DFT results

TaV2 Laves phase [Fd-3m], antimony-for-tantalum substitution, substitution level 1/8 by HISS => density of states within about 0.4 eV of the Fermi energy 0.735 states/eV per atom
PdSe [P42/m] by GAM => density of states within about 0.4 eV of the Fermi energy 0.524 states/eV per atom
zinc blende PoZn, (110) face, 6.7 Å thick film by DFT (r2SCAN) => conduction band minimum below the vacuum level 3.56 eV
BiCsHIn [P3m1], (11-20) face, 4.8 Å thick film by hybrid DFT (HSE06) => calculated E_g (direct) 1.713 eV
ordered TiTa0.5Nb0.5C2 [P4mm], hafnium-for-titanium substitution (site 1 of 2), substitution level 1/8 by DFT (PBEsol) => energy of substitution 0.13 eV
ordered In0.25Ga0.75P0.75As0.25 [R3m], (11-20) face, 4.0 Å thick film by hybrid DFT (HSE06) => average nearest-neighbor distance ⟨d_NN⟩ 2.336 Å, distance between the top and bottom atomic planes of the slab 2.968 Å, shortest nearest-neighbor distance 2.285 Å
MnAu14Ge [Amm2] by PBEsol+DMFT => largest long-lived d-shell local moment in the paramagnetic state 3.859 Bohr magnetons, max. instantaneous d moment 3.950 Bohr magnetons
LaNiRuGe2 [I-4m2], (100) surface, 12.2 Å film by DFT (LDA) (remark: doubtful: it includes the strain energy of another functional's geometry) => surface formation energy 1.61 J/m²
Pd5Ti3 [P4/mmm], tantalum-for-titanium substitution (next to 9 Pd and 5 Ti), substitution level 1/12 by hybrid DFT (HSE06) => density of states within about 0.4 eV of the Fermi energy 0.466 states/eV per atom
BaLaO5Ti2 [P4/mmm] by DFT (r2SCAN) => a-axis length 3.979 Å, unit-cell edge length c 7.677 Å
Te3TiZr [P21/m] by PET-OMat-S (machine-learned potential) => bulk modulus B 45 GPa
HfZrGe2As2 [P4mm], neutral Zr-on-Hf antisite, 24-atom cell by DFT (r2SCAN) => density of states within about 0.4 eV of the Fermi energy 0.307 states/eV per atom
Ag6CaGa4 [P-6m2] by PBEsol+D3(BJ) (remark: doubtful: it includes the strain energy of another functional's geometry) => ΔE_f -0.14 eV atom⁻¹
AgCaCuY [F-43m], neutral calcium on the yttrium site, 32-site supercell by DFT (PBEsol) => density of states within about 0.4 eV of the Fermi energy 0.686 states/eV per atom
3R-CuLaO2, platinum-for-copper substitution, substitution level 1/8 by DFT (PBEsol) => energy of substitution 1.65 eV
A-site-ordered spinel Cr4CuGaS8, neutral copper self-interstitial, vs. pure elements, 28 atoms/cell by DFT (r2SCAN) (remark: not the ground state) => E_f 1.63 eV
CaP4 [P21/c] by DFT (LDA) => average electron effective mass 0.69 m₀
h-InO3Y, lanthanum-for-yttrium substitution (site 2 of 2), substitution level 1/6 by MACE-MPA-0 (machine-learned potential) => energy of substitution 0.20 eV
V3Ru2 [P4/mmm] by MACE-MPA-0 (machine-learned potential) => ΔE_f -0.27 eV atom⁻¹
Ga2PdSiSr [C2] by DFT (PBEsol) => density of states within about 0.4 eV of the Fermi energy 0.338 states/eV per atom, G_H 37.86 GPa, Hill-averaged Young's modulus 98.46 GPa, VRH Poisson's ratio 0.300, longitudinal sound velocity v_l (polycrystalline) 4.571 km s⁻¹, shear sound speed (polycrystalline) 2.442 km s⁻¹
KCuHfS3 [Cmcm], Ti substituting for Hf, 1 in 6 by DFT (r2SCAN) => a-axis length 3.706 Å, lattice constant b 14.11 Å, unit-cell edge length c 9.713 Å, average distance from the dopant site to its 6 nearest neighbors 2.509 Å, ΔV_atom/V_atom -0.913 %
MgPt2W [P4/mmm], neutral platinum on the magnesium site, vs. pure elements, 32 atoms/cell by MS0 (remark: doubtful: it includes the strain energy of another functional's geometry) => E_f 0.17 eV
Al3CuY2 [Cm], (010) face, 8.9 Å thick film by r2SCAN+SOC (remark: doubtful) => density of states within about 0.2 eV of the Fermi energy 0.601 states/eV per atom
GePPd2Sr [I4mm], neutral phosphorus on the palladium site, 25-site supercell by hybrid DFT (HSE06) => density of states within about 0.4 eV of the Fermi energy 0.307 states/eV per atom